DFT results

[harmonic transition-state theory on optB88-vdW//rev-vdW-DF2] bond-breaking step that turns adsorbed BBB into adsorbed B2 plus boron adatom on Co/Si-terminated CoSi(100) (remark: the same calculation in rev-vdW-DF2 missed its lab check on barriers; the surface itself rearranges; the saddle has no imaginary mode on a rigid slab): log10 of the backward rate constant in s⁻¹ (300 °C, per site at unit coverages) = 7.9
[harmonic transition-state theory on RPBE//rev-vdW-DF2] reaction Al(CH3CH(CH2)CH3)3* + Co(tmeda)Cl2* → Al(CH3CH(CH2)CH3)3Cl* + Co(tmeda)Cl* on Al/Co-terminated CoAl(110), tmeda: tetramethylethylenediamine (remark: only an estimate, as no saddle converged): log10 of the backward rate constant in s⁻¹ (300 °C, per site at unit coverages) = -5.1
[harmonic transition-state theory on r2SCAN+rVV10//rev-vdW-DF2] the reaction SiH2OCH3* → CH3O* + SiH2* on Si-terminated NbSi2(10-12) (remark: the same calculation in rev-vdW-DF2 missed its lab check on barriers): log10 of the backward rate constant in s⁻¹ (300 °C, per site at unit coverages) = 8.1
[harmonic transition-state theory on RPBE//rev-vdW-DF2] decomposition of surface-bound SiHF3 to surface-bound SiF3 and hydrogen adatom on Mo(321) (remark: the path may rise further; it probably has a faster way to split; only an estimate, as no saddle converged): log10 of the backward rate constant in s⁻¹ (300 °C, per site at unit coverages) = -3.6, log10 of the reaction probability per collision from the gas (300 °C) = -7.9
[harmonic transition-state theory on r2SCAN+rVV10//rev-vdW-DF2] reaction NH3* + Cl* → NH2* + HCl* on Si-terminated tetragonal MoSi2(112) (remark: the same calculation in rev-vdW-DF2 missed its lab check on barriers): log10 of the backward rate constant in s⁻¹ (300 °C, per site at unit coverages) = 12.5
[harmonic transition-state theory on optB88-vdW//rev-vdW-DF2] the reaction Ru(CH2CHCH2)(CH2CCH2)(cod)* → Ru(CH2CHCH2)(cod)* + CH2CCH2* on Ru(0001), cod: 1,5-cyclooctadiene (remark: the same calculation in rev-vdW-DF2 missed its lab check on barriers; the barrier may be far too high, as the path may not begin at the reactant's lowest pose): log10 of the backward rate constant in s⁻¹ (300 °C, per site at unit coverages) = 4.6
[harmonic transition-state theory on RPBE//rev-vdW-DF2] surface reaction Ti(CH3)Cl3* + AlCl2* → Ti(CH3)Cl2* + AlCl3* on the Al-terminated γ-TiAl(110) surface (remark: may include the slab's own magnetism): log10 of the backward rate constant in s⁻¹ (300 °C, per site at unit coverages) = 9.7
[harmonic transition-state theory on RPBE//rev-vdW-DF2] elementary step SiH3OC(CH3)(CHC(CH3)(O))* → acac* + SiH3* over the Co/Si-terminated CoSi2(110) slab, acac: acetylacetonate (remark: it probably has a faster way to split): log10 of the backward rate constant in s⁻¹ (300 °C, per site at unit coverages) = -2.8, log10 of the reaction probability per collision from the gas (300 °C) = -15.1
[harmonic transition-state theory on rev-vdW-DF2] the reaction HI* → H* + I* on N/Ti-terminated TiN(100) (remark: this method missed its lab check on barriers; the saddle is mainly another motion than the bond's breaking): log10 of the backward rate constant in s⁻¹ (300 °C, per site at unit coverages) = 2.7, log10 of the reaction probability per collision from the gas (300 °C) = 0.0
[harmonic transition-state theory on RPBE//rev-vdW-DF2] the reaction HCl* → Cl* + H* on Ni/Si-terminated NiSi(111) precovered with 3.5 Cl per nm², 1.16 nm² cell (remark: the layer rearranges into a higher form than its reference, and a lower one may exist): log10 of the backward rate constant in s⁻¹ (300 °C, per site at unit coverages) = 3.7
[harmonic transition-state theory on RPBE//rev-vdW-DF2] decomposition of adsorbed Al(acac)(CH3CH(CH2)CH3)2 to adsorbed Al(acac)(CH3CH(CH2)CH3) and adsorbed CH3CH(CH2)CH3 on the Al/Sc-terminated (111) surface of Al3Sc, acac: acetylacetonate: log10 of the backward rate constant in s⁻¹ (300 °C, per site at unit coverages) = -0.6, log10 of the reaction probability per collision from the gas (300 °C) = -26.5
[harmonic transition-state theory on rev-vdW-DF2] the reaction RhF5* + AlH3F* → RhHF5* + AlH2F* on Rh(111) (remark: this method missed its lab check on barriers; a bond is so stretched that an adsorbate may be little more than its pieces; a much lower path may exist; only an estimate, as no saddle converged; further bonds break past the saddle): log10 of the backward rate constant in s⁻¹ (300 °C, per site at unit coverages) = 2.0
[harmonic transition-state theory on rev-vdW-DF2] reaction NH3* + I* → NH2* + HI* on Al-terminated Al3Ta(110) (remark: this method missed its lab check on barriers): log10 of the backward rate constant in s⁻¹ (300 °C, per site at unit coverages) = 9.9
[harmonic transition-state theory on RPBE//rev-vdW-DF2] reaction Cu(Cp)* + H* → Cu* + CpH* on Al-terminated θ-CuAl2(001) (remark: the surface itself rearranges; the saddle is only one stage's, and another may be higher; DFT didn't follow the whole path): log10 of the backward rate constant in s⁻¹ (300 °C, per site at unit coverages) = 6.0
[harmonic transition-state theory on RPBE//rev-vdW-DF2] bond-breaking step that turns adsorbed AlClI3 into adsorbed AlClI2 plus iodine adatom on Al/Rh-terminated RhAl(110) (remark: a pose with a barely broken bond is lower; the saddle is mainly another motion than the bond's breaking; further bonds break past the saddle): log10 of the backward rate constant in s⁻¹ (300 °C, per site at unit coverages) = 5.0
[harmonic transition-state theory on r2SCAN+rVV10//rev-vdW-DF2] TiCl4(ad) + Al(N(CH3)2)3(ad) → TiCl3(ad) + Al(N(CH3)2)3Cl(ad) on Al3Ti(110) (Al-terminated) (remark: the same calculation in rev-vdW-DF2 missed its lab check on barriers; may include the slab's own magnetism): log10 of the backward rate constant in s⁻¹ (300 °C, per site at unit coverages) = 6.0
[harmonic transition-state theory on optB88-vdW//rev-vdW-DF2] reaction NH3* + F* → NH2* + HF* on Si-terminated NiSi2(111) (remark: the same calculation in rev-vdW-DF2 missed its lab check on barriers; a lower minimum than the products' lies just after the saddle; no saddle was found on the path): log10 of the backward rate constant in s⁻¹ (300 °C, per site at unit coverages) = 13.1
[harmonic transition-state theory on r2SCAN+rVV10//rev-vdW-DF2] the reaction BH2OC(CF3)(CHC(CF3)(O))* → BHOC(CF3)(CHC(CF3)(O))* + H* on Ir(211) (remark: the same calculation in rev-vdW-DF2 missed its lab check on barriers; the barrier may be far too high, as the path may not begin at the reactant's lowest pose): log10 of the backward rate constant in s⁻¹ (300 °C, per site at unit coverages) = 2.7, log10 of the reaction probability per collision from the gas (300 °C) = 0.0
[harmonic transition-state theory on optB88-vdW//rev-vdW-DF2] the reaction TiBr4* + SiH3* → TiBr3* + SiH3Br* on Si-terminated C54-TiSi2(111) (remark: the same calculation in rev-vdW-DF2 missed its lab check on barriers; a pose with a barely broken bond is lower): log10 of the backward rate constant in s⁻¹ (300 °C, per site at unit coverages) = 8.5
[harmonic transition-state theory on rev-vdW-DF2] reaction step from WO2Cl2* and BH2* to WO2Cl* and BH2Cl* on the W(110) facet (remark: this method missed its lab check on barriers; an earlier saddle may be higher): log10 of the backward rate constant in s⁻¹ (300 °C, per site at unit coverages) = 9.2
[harmonic transition-state theory on RPBE//rev-vdW-DF2] reaction SiH3N(C(CH3)(NCH3))(CH3)* → Me-amd* + SiH3* on Sc/Si-terminated ScSi(010) (axes c < a < b), Me-amd: N,N'-dimethylacetamidinate (remark: the program warned about an electronic state; it probably has a faster way to split): log10 of the backward rate constant in s⁻¹ (300 °C, per site at unit coverages) = -0.9
[harmonic transition-state theory on optB88-vdW//rev-vdW-DF2] the reaction Ru(CH3)Cl3* → RuCl3* + CH3* on Al-terminated RuAl(100) (remark: the same calculation in rev-vdW-DF2 missed its lab check on barriers; a bond is so stretched that an adsorbate may be little more than its pieces; further bonds break past the saddle): log10 of the backward rate constant in s⁻¹ (300 °C, per site at unit coverages) = 3.4
[harmonic transition-state theory on RPBE//rev-vdW-DF2] transfer of the acetylacetonate ligand from adsorbed Al(CH3CH(CH2)CH3)2(acac) to the Al/Ir-terminated IrAl(110) surface to leave adsorbed Al(CH3CH(CH2)CH3)2, acac: acetylacetonate (remark: an earlier saddle may be higher; no saddle, and the path may rise further): log10 of the backward rate constant in s⁻¹ (300 °C, per site at unit coverages) = 5.4, log10 of the reaction probability per collision from the gas (300 °C) = -23.5
[harmonic transition-state theory on RPBE//rev-vdW-DF2] decomposition of adsorbed Mo(NH3)Cl2 to adsorbed MoCl2 and NH3 over the Mo/N-terminated (001) surface of β-Mo2N (remark: the program warned about an electronic state): log10 of the backward rate constant in s⁻¹ (300 °C, per site at unit coverages) = 7.1
[harmonic transition-state theory on optB88-vdW//rev-vdW-DF2] SiI2OCH3_ads → SiIOCH3_ads + I_ads on silicon-terminated TaSi2(10-12) (remark: the same calculation in rev-vdW-DF2 missed its lab check on barriers; a pose with a barely broken bond is lower; the surface itself rearranges): log10 of the backward rate constant in s⁻¹ (300 °C, per site at unit coverages) = 7.4
[harmonic transition-state theory on optB88-vdW//rev-vdW-DF2] the reaction CH3CH2OH* + Cl* → CH3CH2O* + HCl* on Cu(111) (remark: the same calculation in rev-vdW-DF2 missed its lab check on barriers): log10 of the backward rate constant in s⁻¹ (300 °C, per site at unit coverages) = 11.4
[harmonic transition-state theory on RPBE//rev-vdW-DF2] reaction Ir(EtCp)(cod)* → Ir(EtCp)* + cod* on Si-terminated IrSi(011) (axes b < a < c), cod: 1,5-cyclooctadiene (remark: the path may rise further; the barrier may be far too high, as the path may not begin at the reactant's lowest pose; only an estimate, as no saddle converged): log10 of the backward rate constant in s⁻¹ (300 °C, per site at unit coverages) = -7.6, log10 of the reaction probability per collision from the gas (300 °C) = -16.8
[harmonic transition-state theory on optB88-vdW//rev-vdW-DF2] *Mo(CO)5 → *Mo(CO)4 + *CO on the Si-terminated (110) facet of Mo3Si (remark: the same calculation in rev-vdW-DF2 missed its lab check on barriers; the saddle is mainly another motion than the bond's breaking): log10 of the backward rate constant in s⁻¹ (300 °C, per site at unit coverages) = 1.9
[harmonic transition-state theory on r2SCAN+rVV10//rev-vdW-DF2] SiHI(ads) → SiI(ads) + H(ads) on Ni-terminated δ-Ni2Si(100) (axes b < a < c) (remark: the same calculation in rev-vdW-DF2 missed its lab check on barriers; a bond is so stretched that an adsorbate may be little more than its pieces): log10 of the backward rate constant in s⁻¹ (300 °C, per site at unit coverages) = 11.8
[harmonic transition-state theory on RPBE//rev-vdW-DF2] reaction Ni(CH2CHCH2)(Cp)* → Ni(cyclo[CCHCHCHCH])(CH2CHCH2)* + H* on Al/Ni-terminated NiAl(110) precovered with 0.6 Ni(Cp) per nm², in-plane cell area 1.64 nm² (remark: DFT didn't follow the whole path): log10 of the backward rate constant in s⁻¹ (300 °C, per site at unit coverages) = 2.1, log10 of the reaction probability per collision from the gas (300 °C, if the layer doesn't block it) = -18.3
[harmonic transition-state theory on RPBE//rev-vdW-DF2] surface step cyclo[CH2CH2CH2CHCH]* → cyclo[CH2CH2CHCHCH]* + H* on the Ru/Si-terminated CsCl-type RuSi(110) surface: log10 of the backward rate constant in s⁻¹ (300 °C, per site at unit coverages) = 8.1, log10 of the reaction probability per collision from the gas (300 °C) = -15.1
[harmonic transition-state theory on RPBE//rev-vdW-DF2] dissociation of adsorbed CH2CHCHC into CHCHCHC* and H* on Si-terminated t-WSi2(112) (tetragonal): log10 of the backward rate constant in s⁻¹ (300 °C, per site at unit coverages) = 3.9